{"compound": "Ni5Ti", "system": "(010) surface slab, thickness ~10 Å, Au replacing the outermost Ni atoms", "method": "BEEF-vdW", "work function [eV]": 5.42}